Computed values

amorphous InGaZnO4 of low density (5.53 g/cm³), O atom (bonded to 1 In, 1 Ga and 1 Zn; to 1 In, 1 Ga and 2 Zn without the defect; 2.23 Å from the defect) at an O vacancy holding one H (charge -1; as H on metal; the missing O was bonded to 3 In and 1 Ga; nearest metals Zn at 1.4 Å, In at 1.8 Å, In at 2.3 Å, Ga at 3.0 Å and Ga at 3.5 Å)
functional: LAK on r2SCAN geometries
remark: such values missed their lab check; a learned potential made the glass; metals trap two of the electrons, and in HSE06 such forms are almost never as stable as charge +1; includes a lasting rearrangement of the glass
C_Q(¹⁷O): 5.23 MHz